First-principles data

1. ZrTi2V3C6 [C2/m], Mn dopant on a Ti site, 1 out of 4: r2SCAN meta-GGA energy of substitution 2.87 eV